DFT results

| Crystal | Space group | Case | Theory | Remark | Result | measured |
|---|---|---|---|---|---|---|
| orthorhombic BaSi2 | - | temperature: 300 | Boltzmann equation in r2SCAN | - | r2SCAN direction-averaged lattice thermal conductivity κ_L at 300 K 1.45 W/m-K; lowest directional κ_L at 300 K (r2SCAN, phonon BTE) 1.31 W/m-K; lattice thermal conductivity anisotropy ratio κ_max/κ_min at 300 K (BTE, r2SCAN) 1.22; mean fractional phonon linewidth at T = 300 K from r²SCAN Boltzmann transport calculations 2.32 %; wave-like tunneling fraction of the lattice thermal conductivity at 300 K from the Boltzmann transport equation with r2SCAN 6.70 % | thermal conductivity 1.55 W/(m K) (293 K) |
| orthorhombic Cs3CuSiTe4 | P212121 | temperature: 300 | Boltzmann equation in r2SCAN | - | r2SCAN direction-averaged lattice thermal conductivity κ_L at 300 K 0.24 W/m-K; lowest directional κ_L at 300 K (r2SCAN, phonon BTE) 0.21 W/m-K; lattice thermal conductivity anisotropy ratio κ_max/κ_min at 300 K (BTE, r2SCAN) 1.27; mean fractional phonon linewidth at T = 300 K from r²SCAN Boltzmann transport calculations 7.35 %; wave-like tunneling fraction of the lattice thermal conductivity at 300 K from the Boltzmann transport equation with r2SCAN 48.29 % | - |
| coesite (SiO2) | C2/c | temperature: 300 | Boltzmann equation in r2SCAN | - | r2SCAN direction-averaged lattice thermal conductivity κ_L at 300 K 8.42 W/m-K; lowest directional κ_L at 300 K (r2SCAN, phonon BTE) 6.47 W/m-K; lattice thermal conductivity anisotropy ratio κ_max/κ_min at 300 K (BTE, r2SCAN) 1.60; mean fractional phonon linewidth ⟨Γ/ω⟩ at T = 300 K from r²SCAN 1.2 %; wave-like tunneling fraction of the lattice thermal conductivity at 300 K from the Boltzmann transport equation with r2SCAN 7.00 % | SiO2 (amorphous, vitreous silica): thermal conductivity 1.4 W/(m K) (298 K) |
| Be7GeN6 | C222 | temperature: 300 | Boltzmann equation in r2SCAN | - | r2SCAN direction-averaged lattice thermal conductivity κ_L at 300 K 31.1 W/m-K; lowest directional κ_L at 300 K (r2SCAN, phonon BTE) 27.14 W/m-K; lattice thermal conductivity anisotropy ratio κ_max/κ_min at 300 K (BTE, r2SCAN) 1.27; mean fractional phonon linewidth at T = 300 K from r²SCAN Boltzmann transport calculations 0.63 %; wave-like tunneling fraction of the lattice thermal conductivity at 300 K from the Boltzmann transport equation with r2SCAN 1.45 % | - |
| rhombohedral Al4Si4C7 | R-3m | temperature: 300 | Boltzmann equation in r2SCAN | - | r2SCAN direction-averaged lattice thermal conductivity κ_L at 300 K 70.13 W/m-K; lowest directional κ_L at 300 K (r2SCAN, phonon BTE) 43.46 W/m-K; lattice thermal conductivity anisotropy ratio κ_max/κ_min at 300 K (BTE, r2SCAN) 1.92; mean fractional phonon linewidth ⟨Γ/ω⟩ at T = 300 K from r²SCAN 0.5 %; wave-like tunneling fraction of the lattice thermal conductivity at 300 K from the Boltzmann transport equation with r2SCAN 1.00 % | - |
| delafossite AuAlO2 | R-3m | temperature: 300 | Boltzmann equation in r2SCAN | - | r2SCAN direction-averaged lattice thermal conductivity κ_L at 300 K 38.2 W/m-K; lowest directional κ_L at 300 K (r2SCAN, phonon BTE) 34.64 W/m-K; lattice thermal conductivity anisotropy ratio κ_max/κ_min at 300 K (BTE, r2SCAN) 1.15; mean fractional phonon linewidth at T = 300 K from r²SCAN Boltzmann transport calculations 0.79 %; wave-like tunneling fraction of the lattice thermal conductivity at 300 K from the Boltzmann transport equation with r2SCAN 0.39 % | - |
| MgBeS2 | I-42d | temperature: 300 | Boltzmann equation in r2SCAN | - | r2SCAN direction-averaged lattice thermal conductivity κ_L at 300 K 24.2 W/m-K; lowest directional κ_L at 300 K (r2SCAN, phonon BTE) 21.45 W/m-K; lattice thermal conductivity anisotropy ratio κ_max/κ_min at 300 K (BTE, r2SCAN) 1.19; mean fractional phonon linewidth at T = 300 K from r²SCAN Boltzmann transport calculations 0.59 %; wave-like tunneling fraction of the lattice thermal conductivity at 300 K from the Boltzmann transport equation with r2SCAN 1.01 % | - |
| trigonal GaSiCN | P3m1 | temperature: 300 | Boltzmann equation in r2SCAN | - | r2SCAN direction-averaged lattice thermal conductivity κ_L at 300 K 199.3 W/m-K; lowest directional κ_L at 300 K (r2SCAN, phonon BTE) 172.23 W/m-K; lattice thermal conductivity anisotropy ratio κ_max/κ_min at 300 K (BTE, r2SCAN) 1.24; mean fractional phonon linewidth at T = 300 K from r²SCAN Boltzmann transport calculations 0.26 %; wave-like tunneling fraction of the lattice thermal conductivity at 300 K from the Boltzmann transport equation with r2SCAN 0.02 % | - |
| BaSnGe | Pnma | temperature: 300 | Boltzmann equation in r2SCAN | - | r2SCAN direction-averaged lattice thermal conductivity κ_L at 300 K 0.75 W/m-K; lowest directional κ_L at 300 K (r2SCAN, phonon BTE) 0.62 W/m-K; lattice thermal conductivity anisotropy ratio κ_max/κ_min at 300 K (BTE, r2SCAN) 1.57; mean fractional phonon linewidth at T = 300 K from r²SCAN Boltzmann transport calculations 2.64 %; wave-like tunneling fraction of the lattice thermal conductivity at 300 K from the Boltzmann transport equation with r2SCAN 13.61 % | - |
| LuCuO2 | R-3m | temperature: 300 | Boltzmann equation in r2SCAN | - | r2SCAN direction-averaged lattice thermal conductivity κ_L at 300 K 20.3 W/m-K; lowest directional κ_L at 300 K (r2SCAN, phonon BTE) 19.47 W/m-K; lattice thermal conductivity anisotropy ratio κ_max/κ_min at 300 K (BTE, r2SCAN) 1.13; mean fractional phonon linewidth at T = 300 K from r²SCAN Boltzmann transport calculations 1.52 %; wave-like tunneling fraction of the lattice thermal conductivity at 300 K from the Boltzmann transport equation with r2SCAN 0.46 % | - |
| tetragonal Zn2SiO4 | I-42d | temperature: 300 | Boltzmann equation in r2SCAN | - | r2SCAN direction-averaged lattice thermal conductivity κ_L at 300 K 10.5 W/m-K; lowest directional κ_L at 300 K (r2SCAN, phonon BTE) 10.22 W/m-K; lattice thermal conductivity anisotropy ratio κ_max/κ_min at 300 K (BTE, r2SCAN) 1.08; mean fractional phonon linewidth at T = 300 K from r²SCAN Boltzmann transport calculations 1.31 %; wave-like tunneling fraction of the lattice thermal conductivity at 300 K from the Boltzmann transport equation with r2SCAN 2.50 % | - |
| tetragonal BeGeN2 | I-42d | temperature: 300 | Boltzmann equation in r2SCAN | - | r2SCAN direction-averaged lattice thermal conductivity κ_L at 300 K 79.0 W/m-K; lowest directional κ_L at 300 K (r2SCAN, phonon BTE) 74.29 W/m-K; lattice thermal conductivity anisotropy ratio κ_max/κ_min at 300 K (BTE, r2SCAN) 1.19; mean fractional phonon linewidth at T = 300 K from r²SCAN Boltzmann transport calculations 0.20 %; wave-like tunneling fraction of the lattice thermal conductivity at 300 K from the Boltzmann transport equation with r2SCAN 0.00 % | - |
| tetragonal ordered Ge0.9Si0.1 | I-4 | temperature: 300 | Boltzmann equation in r2SCAN | - | r2SCAN direction-averaged lattice thermal conductivity κ_L at 300 K 41.5 W/m-K; lowest directional κ_L at 300 K (r2SCAN, phonon BTE) 40.79 W/m-K; lattice thermal conductivity anisotropy ratio κ_max/κ_min at 300 K (BTE, r2SCAN) 1.03; mean fractional phonon linewidth at T = 300 K from r²SCAN Boltzmann transport calculations 0.41 %; wave-like tunneling fraction of the lattice thermal conductivity at 300 K from the Boltzmann transport equation with r2SCAN 0.32 % | - |
| hexagonal LiTaO2 | P63/mmc | temperature: 300 | Boltzmann equation in r2SCAN | - | r2SCAN direction-averaged lattice thermal conductivity κ_L at 300 K 27.3 W/m-K; lowest directional κ_L at 300 K (r2SCAN, phonon BTE) 8.03 W/m-K; lattice thermal conductivity anisotropy ratio κ_max/κ_min at 300 K (BTE, r2SCAN) 4.60; mean fractional phonon linewidth at T = 300 K from r²SCAN Boltzmann transport calculations 1.65 %; wave-like tunneling fraction of the lattice thermal conductivity at 300 K from the Boltzmann transport equation with r2SCAN 0.37 % | - |
| tetragonal K3NiH4Br | P4/nmm | temperature: 300 | Boltzmann equation in r2SCAN | - | r2SCAN direction-averaged lattice thermal conductivity κ_L at 300 K 1.3 W/m-K; lowest directional κ_L at 300 K (r2SCAN, phonon BTE) 0.97 W/m-K; lattice thermal conductivity anisotropy ratio κ_max/κ_min at 300 K (BTE, r2SCAN) 1.50; mean fractional phonon linewidth at T = 300 K from r²SCAN Boltzmann transport calculations 6.60 %; wave-like tunneling fraction of the lattice thermal conductivity at 300 K from the Boltzmann transport equation with r2SCAN 19.00 % | - |
| cubic BeV4Se8 | F-43m | temperature: 300 | Boltzmann equation in r2SCAN | without scattering by spins | r2SCAN direction-averaged lattice thermal conductivity κ_L at 300 K 9.9 W/m-K; lowest directional κ_L at 300 K (r2SCAN, phonon BTE) 9.89 W/m-K; lattice thermal conductivity anisotropy ratio κ_max/κ_min at 300 K (BTE, r2SCAN) 1.00 | - |